First-principles data

hydroxylated monoclinic HfO2(-111) surface (2.3 terminal OH/nm², 2.3 bridging OH/nm²), N atom (in C12H30HfN3; bonded to 2 C and Hf) of the adsorbed product of the step O-H* + Hf(NEt2)4 → O-Hf(NEt2)3* + HNEt2, surface coverage 0.76 nm⁻² | r2SCAN+rVV10 (remark: the product may have lower forms) | shortest bond length N-C: 1.46 Å | longest bond length N-C: 1.47 Å | bond length N-Hf: 2.06 Å | height above the adsorbate-free surface's top heavy atom: 2.8 Å
dried amorphous SiO2, with strained, exposed Si and 1.4 free OH per nm², N atom (bonded to 2 C, and to Si of the surface) of intact adsorbed 1,2,4-triazole, coverage 0.69 per nm² | r2SCAN+rVV10 (remark: one small patch, and a learned potential made the glass; the surface is metastable, as it has a lower form) | shortest bond length N-C: 1.33 Å | longest bond length N-C: 1.37 Å | bond length N-Si (to the surface): 1.88 Å | height above the adsorbate-free surface's top heavy atom: 0.2 Å
O-precovered Ru(0001) (0.25 ML, hcp sites, 2×2), N atom (bonded to 3 C) of intact adsorbed NEt3, surface coverage 0.99 nm⁻² | r2SCAN+rVV10 | shortest bond length N-C: 1.41 Å | longest bond length N-C: 1.46 Å | height above the adsorbate-free surface's top heavy atom: 2.6 Å